Simulation summary

Formula & Case & Theory & Remark & Result \\
\hline
amorphous In-Ga-Zn oxide (In:Ga:Zn = 1:4:1) & O atom (bonded to 2 Ga and 1 Zn; 3.00 Å from the defect) at an O vacancy (charge 0; the missing O was bonded to 3 Ga; nearest metals Ga at 2.2 Å, Ga at 2.3 Å, Ga at 2.3 Å, Zn at 2.8 Å and Ga at 3.1 Å) & HSE06 on r²SCAN geometries & such values missed their lab check; a learned potential made the glass; includes a lasting rearrangement of the glass & ¹⁷O quadrupolar coupling constant C_Q 5.23 MHz \\
amorphous oxide with a metal composition of In:Ga:Zn = 1:3:2 & O atom (bonded to 1 In, 2 Ga and 1 Zn at 1.98 to 2.14 Å), undefected host, quenched structure no. 6 & HSE06 on r²SCAN geometries & such values missed their lab check; a learned potential made the glass & ¹⁷O quadrupolar coupling constant C_Q -1.26 MHz \\
amorphous In-Ga-Zn oxide (In:Ga:Zn = 3:2:1) & O atom (bonded to 4 In; 3.54 Å from the defect) at interstitial H (charge +1; as a hydroxyl; nearest metals Ga at 2.5 Å, In at 2.7 Å, Zn at 2.8 Å, Ga at 3.1 Å and In at 3.1 Å) & r²SCAN & such values missed their lab check; a learned potential made the glass; includes a lasting rearrangement of the glass & ¹⁷O quadrupolar coupling constant C_Q -3.23 MHz; η$_{Q}$ 0.62 \\
amorphous oxide of Ga and Zn in the atomic ratio 2:1 & O atom (bonded to 2 Ga and 1 Zn at 1.82 to 2.05 Å), undefected host, quenched structure no. 8 & r²SCAN & such values missed their lab check; a learned potential made the glass; the sign means little, as η is near 1 & ¹⁷O quadrupolar coupling constant C_Q 4.88 MHz; η$_{Q}$ 0.91 \\
amorphous oxide of In and Ga in the atomic ratio 1:5 & O atom (bonded to 1 In and 2 Ga; 2.66 Å from the defect) at interstitial H (charge -1; as H on metal; nearest metals Ga at 1.5 Å, In at 2.2 Å, Ga at 2.7 Å, Ga at 3.1 Å and Ga at 3.2 Å) & HSE06 on r²SCAN geometries & such values missed their lab check; a learned potential made the glass; usually not the lowest form at this charge & ¹⁷O quadrupolar coupling constant C_Q 4.81 MHz \\
amorphous In-Zn oxide (In:Zn = 1:2) & O atom (bonded to 1 In and 3 Zn at 1.99 to 2.19 Å), defect-free, quenched sample 7 & HSE06 on r²SCAN geometries & such values missed their lab check; a learned potential made the glass & ¹⁷O quadrupolar coupling constant C_Q 1.60 MHz \\
amorphous oxide with a metal composition of In:Ga:Zn = 2:3:1 & O atom (bonded to 1 In and 2 Ga; to 1 In and 3 Ga without the defect; 3.17 Å from the defect) at an O vacancy holding one H (charge -1; as H on metal; the missing O was bonded to 1 In, 1 Ga and 1 Zn; nearest metals In at 1.8 Å, Zn at 2.1 Å, Ga at 2.3 Å, In at 3.2 Å and In at 3.3 Å) & LAK on r²SCAN geometries & such values missed their lab check; a learned potential made the glass; it may ionize in a larger cell; metals trap two of the electrons, and in HSE06 such forms are almost never as stable as charge +1; includes a lasting rearrangement of the glass & ¹⁷O quadrupolar coupling constant C_Q 4.88 MHz \\
amorphous oxide of In and Ga in the atomic ratio 3:1 & O atom (bonded to 4 In; 3.97 Å from the defect) at interstitial H (charge -1; as H on metal; nearest metals In at 1.8 Å, In at 2.1 Å, In at 2.3 Å, In at 2.8 Å and In at 3.5 Å) & r²SCAN & such values missed their lab check; a learned potential made the glass; usually not the lowest form at this charge & ¹⁷O quadrupolar coupling constant C_Q -1.43 MHz; η$_{Q}$ 0.71 \\
amorphous oxide with a metal composition of In:Ga:Zn = 1:3:6 & O atom (bonded to 1 In, 1 Ga and 1 Zn; 3.85 Å from the defect) at interstitial H (charge -1; as a hydroxyl; nearest metals Zn at 2.4 Å, Ga at 2.4 Å, Ga at 2.6 Å, Ga at 2.8 Å and Zn at 3.1 Å) & LAK on r²SCAN geometries & such values missed their lab check; a learned potential made the glass; metals trap two of the electrons, and in HSE06 such forms are almost never as stable as charge +1 & ¹⁷O quadrupolar coupling constant C_Q 4.27 MHz \\
Ga$_{2}$O$_{3}$ in the amorphous state & O atom (bonded to 3 Ga; 3.16 Å from the defect) at an O vacancy holding one H (charge +1; as H on metal; the missing O was bonded to 3 Ga; nearest metals Ga at 1.9 Å, Ga at 2.2 Å, Ga at 2.2 Å, Ga at 3.2 Å and Ga at 3.4 Å) & LAK on r²SCAN geometries & such values missed their lab check; a learned potential made the glass & ¹⁷O quadrupolar coupling constant C_Q 5.53 MHz \\
amorphous oxide with a metal composition of In:Ga:Zn = 10:1:1 & O atom (bonded to 3 In at 2.04 to 2.15 Å), undefected host, quenched structure no. 7 & r²SCAN & such values missed their lab check; a learned potential made the glass & ¹⁷O quadrupolar coupling constant C_Q 5.51 MHz; η$_{Q}$ 0.14 \\
amorphous oxide of In and Ga in the atomic ratio 1:1 & O atom (bonded to 2 In and 1 Ga; to 3 In and 1 Ga without the defect; 3.85 Å from the defect) at interstitial H (charge -1; as H on metal; nearest metals Ga at 1.6 Å, In at 2.0 Å, Ga at 2.7 Å, In at 2.7 Å and Ga at 3.3 Å) & HSE06 on r²SCAN geometries & such values missed their lab check; a learned potential made the glass; usually not the lowest form at this charge & ¹⁷O quadrupolar coupling constant C_Q 4.85 MHz \\
amorphous oxide of In and Zn in the atomic ratio 2:1 & O atom (bonded to 4 In at 2.13 to 2.41 Å) (the lower in coupling of 2 such), undefected host, quenched structure no. 7 & HSE06 on r²SCAN geometries & such values missed their lab check; a learned potential made the glass & ¹⁷O quadrupolar coupling constant C_Q 1.21 MHz \\
amorphous In2O3 & O atom (bonded to 4 In; 3.01 Å from the defect) (the higher in coupling of 2 such) at an O vacancy holding one H (charge +1; as H on metal; the missing O was bonded to 4 In; nearest metals In at 2.3 Å, In at 2.4 Å, In at 2.5 Å, In at 2.5 Å and In at 3.0 Å) & LAK on r²SCAN geometries & such values missed their lab check; a learned potential made the glass & ¹⁷O quadrupolar coupling constant C_Q 3.17 MHz \\
amorphous oxide with a metal composition of In:Ga:Zn = 3:1:1 & O atom (bonded to 3 In and 1 Zn; 3.14 Å from the defect) at an O vacancy (charge +2; the missing O was bonded to 2 In and 1 Ga; nearest metals Ga at 1.8 Å, In at 2.0 Å, In at 2.5 Å, In at 3.4 Å and Zn at 3.5 Å) & LAK on r²SCAN geometries & such values missed their lab check; a learned potential made the glass; includes a lasting rearrangement of the glass; the sign means little, as η is near 1 & ¹⁷O quadrupolar coupling constant C_Q 2.75 MHz \\
amorphous oxide of In and Ga in the atomic ratio 1:2 & O atom (bonded to 1 In and 2 Ga; 3.30 Å from the defect) at an O vacancy (charge +2; the missing O was bonded to 1 In and 2 Ga; nearest metals Ga at 2.1 Å, Ga at 2.4 Å, Ga at 2.8 Å, In at 3.2 Å and Ga at 3.4 Å) & LAK on r²SCAN geometries & such values missed their lab check; a learned potential made the glass; includes a lasting rearrangement of the glass; the sign means little, as η is near 1 & ¹⁷O quadrupolar coupling constant C_Q 3.91 MHz \\
amorphous Ga-Zn oxide (Ga:Zn = 1:5) & O atom (bonded to 4 Zn; 3.11 Å from the defect) at an O vacancy holding one H (charge +1; as H on metal; the missing O was bonded to 1 Ga and 2 Zn; nearest metals Zn at 1.7 Å, Zn at 1.9 Å, Ga at 2.4 Å, Zn at 2.8 Å and Zn at 2.8 Å) & LAK on r²SCAN geometries & such values missed their lab check; a learned potential made the glass; the sign means little, as η is near 1 & ¹⁷O quadrupolar coupling constant C_Q -2.16 MHz \\
amorphous oxide of In and Ga in the atomic ratio 2:1 & O atom (bonded to 3 In and 1 Ga at 2.00 to 2.29 Å), undefected host, quenched structure no. 6 & r²SCAN & such values missed their lab check; a learned potential made the glass & ¹⁷O quadrupolar coupling constant C_Q 0.97 MHz; η$_{Q}$ 0.44 \\
amorphous oxide with a metal composition of In:Ga:Zn = 4:1:1 & O atom (bonded to 3 In and 1 Ga; 3.14 Å from the defect) at an O vacancy holding one H (charge +1; as H on metal; the missing O was bonded to 2 In and 1 Ga; nearest metals Ga at 1.7 Å, In at 2.4 Å, In at 2.6 Å, In at 3.3 Å and In at 3.6 Å) & HSE06 on r²SCAN geometries & such values missed their lab check; a learned potential made the glass; the sign means little, as η is near 1 & ¹⁷O quadrupolar coupling constant C_Q 2.05 MHz \\
amorphous oxide of Ga and Zn in the atomic ratio 1:1 & O atom (bonded to 2 Ga and 1 Zn; 3.17 Å from the defect) at an O vacancy holding one H (charge -1; as H on metal; the missing O was bonded to 2 Ga and 1 Zn; nearest metals Ga at 1.2 Å, Ga at 1.7 Å, Zn at 2.7 Å, Ga at 3.5 Å and Zn at 3.6 Å) & HSE06 on r²SCAN geometries & such values missed their lab check; a learned potential made the glass; metals trap two of the electrons & ¹⁷O quadrupolar coupling constant C_Q 5.39 MHz \\
amorphous oxide with a metal composition of In:Ga:Zn = 1:2:1 & O atom (bonded to 1 In, 1 Ga and 1 Zn; 2.57 Å from the defect) at interstitial H (charge +1; as a hydroxyl; nearest metals Ga at 2.3 Å, Ga at 2.4 Å, In at 2.8 Å, Ga at 2.9 Å and In at 3.0 Å) & LAK on r²SCAN geometries & such values missed their lab check; a learned potential made the glass; includes a lasting rearrangement of the glass & ¹⁷O quadrupolar coupling constant C_Q 3.76 MHz \\
amorphous oxide with a metal composition of In:Ga:Zn = 2:1:2 & O atom (bonded to 2 Ga and 2 Zn at 1.91 to 2.25 Å), undefected host, quenched structure no. 6 & r²SCAN & such values missed their lab check; a learned potential made the glass; the sign means little, as η is near 1 & ¹⁷O quadrupolar coupling constant C_Q 3.15 MHz; η$_{Q}$ 0.92 \\
amorphous oxide of Ga and Zn in the atomic ratio 1:2 & O atom (bonded to 1 Ga and 3 Zn at 1.83 to 2.11 Å), undefected host, quenched structure no. 3 & HSE06 on r²SCAN geometries & such values missed their lab check; a learned potential made the glass & ¹⁷O quadrupolar coupling constant C_Q -2.78 MHz \\
amorphous oxide of Ga and Zn in the atomic ratio 5:1 & O atom (bonded to 3 Ga at 1.86 to 1.96 Å) (the 2nd highest in coupling of 3 such), undefected host, quenched structure no. 8 & HSE06 on r²SCAN geometries & such values missed their lab check; a learned potential made the glass & ¹⁷O quadrupolar coupling constant C_Q 6.12 MHz \\
amorphous oxide of In and Zn in the atomic ratio 5:1 & O atom (bonded to 3 In and 1 Zn at 2.05 to 2.28 Å), undefected host, quenched structure no. 6 & HSE06 on r²SCAN geometries & such values missed their lab check; a learned potential made the glass & ¹⁷O quadrupolar coupling constant C_Q 2.64 MHz \\
amorphous In-Ga-Zn oxide (In:Ga:Zn = 5:1:6) & O atom (bonded to 4 Zn; 2.72 Å from the defect) at interstitial H (charge -1; as a hydroxyl; nearest metals Zn at 2.4 Å, In at 2.4 Å, Zn at 2.4 Å, In at 2.5 Å and Zn at 2.9 Å) & LAK on r²SCAN geometries & such values missed their lab check; a learned potential made the glass; the structure isn't a minimum in HSE06; it may ionize in a larger cell; metals trap two of the electrons, and in HSE06 such forms are almost never as stable as charge +1 & ¹⁷O quadrupolar coupling constant C_Q 2.16 MHz \\
amorphous oxide with a metal composition of In:Ga:Zn = 1:1:4 & O atom (bonded to 1 In, 1 Ga and 2 Zn; 3.95 Å from the defect) at interstitial H (charge -1; as a hydroxyl; nearest metals Zn at 2.3 Å, Zn at 2.5 Å, Zn at 2.5 Å, Zn at 2.6 Å and Zn at 2.9 Å) & r²SCAN & such values missed their lab check; a learned potential made the glass; metals trap two of the electrons, and in HSE06 such forms are almost never as stable as charge +1; includes a lasting rearrangement of the glass & ¹⁷O quadrupolar coupling constant C_Q 2.00 MHz; η$_{Q}$ 0.81 \\
amorphous In-Ga-Zn oxide (In:Ga:Zn = 5:1:3) & O atom (bonded to 2 In and 2 Zn; 2.65 Å from the defect) at an O vacancy holding two H (charge 0; as two H on metals; the missing O was bonded to 2 In, 1 Ga and 1 Zn; nearest metals Zn at 2.1 Å, Ga at 2.1 Å, In at 2.2 Å, In at 2.3 Å and In at 3.4 Å) & r²SCAN & such values missed their lab check; a learned potential made the glass & ¹⁷O quadrupolar coupling constant C_Q 2.24 MHz; η$_{Q}$ 0.59 \\
amorphous oxide with a metal composition of In:Ga:Zn = 2:1:3 & O atom (bonded to 2 In and 2 Zn; to 2 In and 1 Zn without the defect; 3.34 Å from the defect) at an O vacancy holding two H (charge +2; as one H on metal and a hydroxyl; the missing O was bonded to 4 In; nearest metals In at 2.2 Å, In at 2.2 Å, In at 2.5 Å, Zn at 3.0 Å and In at 3.1 Å) & LAK on r²SCAN geometries & such values missed their lab check; a learned potential made the glass; includes a lasting rearrangement of the glass & ¹⁷O quadrupolar coupling constant C_Q -3.22 MHz \\
InGaZnO$_{4}$ in the amorphous state & O atom (bonded to 2 Ga and 1 Zn; 3.43 Å from the defect) at an O vacancy with one H 2.7 Å away (charge -1; as H on metal; the missing O was bonded to 1 In and 2 Zn; the metals nearest to the vacant site are Zn at 1.2 Å, Zn at 1.8 Å, In at 2.3 Å, Ga at 2.9 Å and Ga at 2.9 Å) & LAK on r²SCAN geometries & such values missed their lab check; a learned potential made the glass; metals trap two of the electrons, and in HSE06 such forms are almost never as stable as charge +1 & ¹⁷O quadrupolar coupling constant C_Q 5.31 MHz \\